First-principles data

M08-SO predicts that monoclinic C8H4N2S2 (P21/c) (P = 4.5 GPa) has a calculated smallest direct gap of 5.983 eV.
WC gives hexagonal AuSi (P63/mmc) a volume per atom of 18.0 Å3/atom.
GGA-PBEsol predicts that orthorhombic ZrAu3 (Pmmn) (under biaxial strain of +1.5% in the (010) plane) has a DOS within ~0.2 eV of E_F of 0.505 states/eV per atom, a ΔE vs. the undeformed cell of 5.128 meV per atom and an average in-plane normal stress (+ tensile, − compressive) of 3.154 GPa.
HSE gives tetragonal EuAgTeF (P4/nmm) (at the lattice parameters of EuAgSeF) a magnetization M of 1.75 μB per atom.
TPSS predicts that rhombohedral Hf2Mo2TiO10 (R3m) (remark: doubtful: it includes the strain energy of another functional's geometry) has a formation energy of -2.66 eV atom⁻¹.
r²SCAN predicts that hexagonal LaCdGa (P63/mmc) has a formation energy of -0.57 eV atom⁻¹.
rVV10 predicts that monoclinic C3H9ClSi (P21/m) (sheared by +1.8% between the [001] and [010] axes) (remark: doubtful) has a hole conductivity effective mass (directional harmonic mean) of 1.904 m_0.
evGW@r2SCAN gives Rb3VTe4 (I-43m) (on the lattice of K3VTe4) a calculated bandgap energy of 2.74 eV.
GGA-PBEsol gives TiAl3-type VPt3 (-1% uniaxial strain parallel to [001]) a DOS within ~0.2 eV of E_F of 0.945 states/eV per atom, a mean Fermi speed of 3.020 10⁵ m/s, a near-E_F spin polarization of 24.70 %, a maximum site-projected spin moment of 0.428 Bohr magnetons, a ΔE vs. the undeformed cell of 1.072 meV per atom and an applied uniaxial stress (σ > 0 for tension) of -2.145 GPa. Measurements on unstrained VPt3 (phase not stated) find an ordered moment of 1 μB (for V, 1.7 K, atomically ordered).
rev-vdW-DF2 gives trigonal ZrPt2SSe5 (P3m1) (at the lattice parameters of VPt2SSe5) a DOS within ~0.2 eV of E_F of 0.170 states/eV per atom.
DD-r2SCANH predicts that monoclinic GeIBr2 (C2/m) (P = 2 GPa) has a calculated bandgap energy of 3.75 eV.
GGA-PBEsol gives rhombohedral ordered In0.2Ga0.2Al0.6P (R3m) (under biaxial strain of +3.6% in the (0001) plane) a volume per atom of 22.5 Å3/atom.